Calculated properties

RbTmS₂ (R3̄m, #166) was studied in r2SCAN+rVV10 and r2SCAN, where its area fraction of the most intense Raman line in per cent equals 85. Within DFT-r2SCAN, holmium hydride oxide (HoHO) (F4̄3m, #216) is found to have an area fraction of the most intense Raman line in per cent of 53. A-type dysprosium sesquioxide was studied in DFT-r2SCAN, where its area fraction of the most intense Raman line in per cent equals 43. Within DFT-r2SCAN, RbHoO2 (R-3m) is found to have an area fraction of the most intense Raman line in per cent of 98. α-aluminum(III) oxide was studied in DFT-r2SCAN, where its area fraction of the most intense Raman line in per cent equals 49, its absolute Raman scattering efficiency of the strongest line equals 2.5 ×10⁻⁹ per cm per sr and its sum of the scattering efficiencies of all Raman lines equals 5.2 ×10⁻⁹ per cm per sr.